DFT results

compound; case; theory; remark; energy difference, interstitial in the Si interior minus principal interface site [eV]; interstitial site energy at the interface, referenced to the main interface site [eV]
nickel in an interstitial site at the interface between SiO2 and Si(001), rough-interface model; at a coverage of 1.69 × 10¹⁴ atoms cm⁻²; HSE06; "energies inside the insulator are largely the cost of charging the slab; an idealized interface; this method failed its lab check"; 0.05; 0.00